Calculated properties

- monoclinic RhIr₂VY₂ [C2/m]: DFT (PBEsol) E_form -0.77 eV atom⁻¹
- cubic Nb₄SbSe₈(001) surface [F4̄3m], 15.8 Å slab: vdW-DF2 (remark: doubtful: it includes the strain energy of another functional's geometry) surface energy σ 0.19 J/m2
- rhombohedral GaY₂Te [R3̄m]: rev-vdW-DF2 computed band-gap energy 0.00 eV
- orthorhombic ordered CdS₀.₂₅Te₀.₇₅ [Pmm2], point defect Al_Cd (next to 4 Te), 1-in-16 replacement: r2SCAN+D3(BJ) substitutional energy 0.84 eV
- tetragonal CuSrGe [P4/nmm], neutral point defect Sr_Cu, calculated in a cell of 24 atoms: r2SCAN meta-GGA average outward displacement of the defect's nearest neighbors 0.316 Å, greatest distance moved by any host atom 0.327 Å
- hexagonal Ga₃FeMg₂(101̄0) surface [P6₃/mmc], 13.5 Å slab: DFT-LDA electron work function 3.70 eV
- hexagonal AlTa₄C₃ [P6₃/mmc], point defect O_C (site 2 of 2), 16.7% O doping: r2SCAN+D3(BJ) (remark: doubtful: the cells may differ in a second way, such as a distortion that only some of them made, so their differences needn't come from the stated change) average DOS within approximately ±0.4 eV of the Fermi level 0.341 states/eV per atom
- tetragonal Al₄CuMo(101) surface [P4/mmm], 13.5 Å slab: r2SCAN meta-GGA (remark: doubtful: the cells may differ in a second way, such as a distortion that only some of them made, so their differences needn't come from the stated change) average DOS within approximately ±0.2 eV of the Fermi level 0.505 states/eV per atom
- MnAl [Pm-3m], Sn substituting for Mn, 1 in 16: r2SCAN meta-GGA (remark: doubtful) total spin moment m_s of the cell 47.81 Bohr magnetons
- monoclinic In₃Cd₂ZnP₃Se₃ [Cm]: WC E_form -0.38 eV atom⁻¹
- trigonal GaIn₂P₂As [P3̄m1]: DFT (PBEsol) c33 117.9 GPa, c44 50.65 GPa, ν (Hill average) 0.326, v_L (polycrystal) 4.553 km/s, aggregate shear-wave velocity V_S 2.312 km/s, Debye temperature (elastic) 285.4 K
- Pd₂Ba₃Ge₄, film, in (110) orientation,, thickness ≈ 8 Å, indices referred to the ordered cell: DFT (PBEsol) electron work function 3.16 eV
- triclinic Ir₃Ti₄ [P1̄]: HSE06 hybrid DFT average DOS within approximately ±0.4 eV of the Fermi level 0.454 states/eV per atom
- hexagonal WNb₂TaS₈ [P6̄m2]: HSE06+D3(BJ) average DOS within approximately ±0.4 eV of the Fermi level 0.443 states/eV per atom
- monoclinic Al₁₅Ti₈Ge [C2]: DFT-LDA average DOS within approximately ±0.4 eV of the Fermi level 0.487 states/eV per atom
- triclinic IrCs₄S₃O [P1]: DFT (PBEsol) (remark: not the ground state) average nearest-neighbor distance for sulfur atoms 2.313 Å